Calculated properties

optB88-vdW//rev-vdW-DF2 predicts that cyclo[C(C)CCHCHCH] adsorbed on Ru(0001) (remark: the same calculation in rev-vdW-DF2 missed its lab check) has a formation energy (against CH4(g) and H2(g)) of 6.24 eV.
rev-vdW-DF2 gives Ti(cyclo[CCHCHCHCH])(CH3)2Cp adsorbed on N/Ti-terminated TiN(100) (remark: this method missed its lab check) a formation energy (against Ti(s), CH4(g) and H2(g)) of 10.70 eV.
RPBE//rev-vdW-DF2 gives OBO adsorbed on Rh(111) (remark: the same calculation in rev-vdW-DF2 missed its lab check) a formation energy (against H2O(g), BH3(g) and H2(g)) of -1.56 eV.
HSE06 hybrid DFT gives the N_O defect in a-In-Ga-O (In/Ga = 1/5) (O site, d(Ga–O) = 1.83, 1.95, 1.95 Å in the defect-free cell, E_F = E_CBM, chemical potentials from ½N₂ and ½O₂) (remark: a learned potential made the glass; not checked against measurements, and a related check on crystals missed; one site in one model) a formation energy (charge +1) of 5.61 eV and a formation energy (charge -1) of 4.06 eV.
r2SCAN meta-GGA gives Cl_i defect in amorphous Ga-Zn oxide, cation ratio Ga:Zn = 1:2 (at a site where it rests at charge -1 as a chloride ion, with Cl bonded to Zn at 2.27 Å, Fermi level at the conduction band minimum, against ½Cl2) (remark: a learned potential made the glass; not checked against measurements; one site in one model) a formation energy (charge -1) of -1.83 eV.
RPBE//rev-vdW-DF2 predicts that CCHCHCHC adsorbed on the Al-terminated Al₃Ti(110) surface (remark: the same calculation in rev-vdW-DF2 missed its lab check) has a formation energy (against CH4(g) and H2(g)) of 7.89 eV.
HSE06 hybrid DFT predicts that N on O's site in amorphous Ga-Zn oxide (Ga:Zn = 1:5) (at an O site originally bonded to Ga at 1.81 Å, Zn at 1.86 Å, Zn at 1.92 Å, Fermi level at the conduction band minimum, against ½N2 and ½O2) (remark: a learned potential made the glass; not checked against measurements, and a related check on crystals missed; a single hole may be bound too weakly; one site in one model) has a formation energy (charge 0) of 4.52 eV.
r2SCAN meta-GGA predicts that Cl on O's site in amorphous InGaZnO4 (cooled at 270 K/ps) (at an O site originally bonded to Ga at 1.82 Å, Ga at 1.84 Å, In at 2.31 Å, Fermi level at the conduction band minimum, against ½Cl2 and ½O2) (remark: a learned potential made the glass; not checked against measurements; one site in one model; may include the glass's own relaxation; includes a lasting rearrangement of the glass) has a formation energy (charge -1) of 3.17 eV.
RPBE//rev-vdW-DF2 predicts that CH3CH(CH2)CH3 adsorbed on Al/Rh-terminated RhAl(110) (remark: the same calculation in rev-vdW-DF2 missed its lab check) has a formation energy (against CH4(g) and H2(g)) of 3.58 eV.
optB88-vdW//rev-vdW-DF2 predicts that NH₂* on Co/Si-terminated CoSi(100) (remark: the same calculation in rev-vdW-DF2 missed its lab check) has a formation energy (against NH3(g) and H2(g)) of -0.96 eV.
r²SCAN+rVV10//rev-vdW-DF2 predicts that SiBrI on tetragonal WSi₂(112) with Si termination (remark: the same calculation in rev-vdW-DF2 missed its lab check) has a formation energy (against HBr(g), SiH4(g), HI(g) and H2(g)) of -2.65 eV.
HSE06 hybrid DFT predicts that interstitial H at the interfaces of Si₃N₄ on both polar surfaces of Al₀.₂₅Ga₀.₇₅N (1.7 Å into the amorphous Si3N4 from interface 1, the metal face, (0001), of Al0.25Ga0.75N against Si3N4, bonded to 1 N at charge +1, bonded to 1 Ga at charge -1, Fermi level at the VBM of Al0.25Ga0.75N, against H2 molecules) (remark: one site in one model; the H stays a proton, with its electrons on the stack's own atoms; not checked against measurements) has a formation energy (charge 0) of 0.77 eV.
r2SCAN meta-GGA predicts that H_i near the SiO₂/Si₀.₇₅Ge₀.₂₅(001) interface, Si₀.₇₅Ge₀.₂₅ strained to Si (8.3 Å into the Si0.75Ge0.25 from interface 1, bonded to 1 Ge + 1 Si at charge +1, bonded to 1 Si at charge -1, Fermi level at the VBM of Si0.75Ge0.25, against H2 molecules) (remark: one site in one model; not checked against measurements) has a formation energy (charge +1) of 1.29 eV, a formation energy (charge 0) of 1.74 eV and a formation energy (charge -1) of 1.78 eV.
r2SCAN meta-GGA predicts that self-trapped holes (a peroxide at charge +2) in amorphous In-Ga-Zn oxide (In:Ga:Zn = 3:1:2) (on atoms within a few Å of an O site at the top of the valence band, originally bonded to Zn at 1.93 Å, Zn at 1.95 Å, Zn at 2.12 Å, In at 2.22 Å, Fermi level at the conduction band minimum, against the perfect film) (remark: a learned potential made the glass; not checked against measurements, and a related check on crystals missed; a single hole may be bound too weakly; one site in one model) has a formation energy (charge +1) of 1.10 eV.
HSE06 hybrid DFT predicts that N on O's site in amorphous In-Ga-Zn oxide (In:Ga:Zn = 2:1:1) (mean over 3 sites with 2 In + 2 Zn around the defect's anion, Fermi level at the conduction band minimum, against ½N2 and ½O2) (remark: a learned potential made the glass; not checked against measurements, and a related check on crystals missed) has a formation energy (charge -1) of 3.91 eV.
HSE06 (relaxed in HSE06) predicts that oxygen interstitial (O_i) in a-In-Ga-Zn-O with In:Ga:Zn = 1:3:2 (at a site where it rests at charge 0 as a peroxide ion, with O bonded to Ga at 1.87 Å, Zn at 2.05 Å, and O bonded to Zn at 2.07 Å, In at 2.14 Å, Fermi level at the conduction band minimum, against ½O2) (remark: a learned potential made the glass; not checked against measurements, and a related check on crystals missed; one site in one model) has a formation energy (charge 0) of 1.05 eV and a formation energy (charge -2) of -1.38 eV.